First-principles data

Ta2CoZn (space group P4/mmm) by LDA → near-Fermi-level density of states (DOS, window half-width ≈ 0.2 eV) 0.779 states/eV per atom, average vF 3.267 10⁵ m/s
tetragonal Sn2Pd2Y (space group P4/nmm, #129) by r²SCAN → near-Fermi-level density of states (DOS, window half-width ≈ 0.2 eV) 0.465 states/eV per atom
monoclinic AlIn3Sb4 (space group P2/m, #10), +2.4% shear deformation between [100] and [010] by HSE06 → near-Fermi-level density of states (DOS, window half-width ≈ 0.2 eV) 0.491 states/eV per atom
tetragonal RhNiRu4Ta2 (space group P4/mmm, #123) by r²SCAN → near-Fermi-level density of states (DOS, window half-width ≈ 0.2 eV) 0.890 states/eV per atom
tetragonal SnCu4Sb (space group P4mm, #99) by r²SCAN → near-Fermi-level density of states (DOS, window half-width ≈ 0.2 eV) 0.281 states/eV per atom, isotropic shear modulus μ (Hill approximation) 43.39 GPa, Young's modulus E in the Hill approximation 114.1 GPa, elastic modulus C11 157.3 GPa, elastic modulus C12 57.10 GPa, elastic modulus C13 78.96 GPa
khatyrkite (CuAl2), -2.4% (100) biaxial strain by BEEF-vdW → near-Fermi-level density of states (DOS, window half-width ≈ 0.2 eV) 0.327 states/eV per atom
orthorhombic AlCu2Rh2Ti3 (space group Pmm2, #25) by BLYP → near-Fermi-level density of states (DOS, window half-width ≈ 0.2 eV) 0.932 states/eV per atom
tetragonal NiCr4Ta5 (space group P4/mmm, #123) by MS1 → near-Fermi-level density of states (DOS, window half-width ≈ 0.2 eV) 0.922 states/eV per atom
monoclinic Rh2CoSe4 (space group C2/m, #12) by PBEsol → near-Fermi-level density of states (DOS, window half-width ≈ 0.2 eV) 0.691 states/eV per atom, spin polarization near EF -16.41 %, max. atomic spin moment ms 0.564 Bohr magnetons
MoZr2N (space group Immm) by PBEsol → near-Fermi-level density of states (DOS, window half-width ≈ 0.2 eV) 0.720 states/eV per atom, average vF 3.097 10⁵ m/s
tetragonal AgNi2Sc3 (space group P4/mmm, #123), +2.4% (100) biaxial strain by LAK → near-Fermi-level density of states (DOS, window half-width ≈ 0.2 eV) 0.671 states/eV per atom
rock-salt CdO, -1% (110) biaxial strain by PBEsol → near-Fermi-level density of states (DOS, window half-width ≈ 0.2 eV) 0.227 states/eV per atom, average vF 2.265 10⁵ m/s, E(ε) − E(0) 1.543 meV per atom, average in-plane stress (tensile positive) -2.034 GPa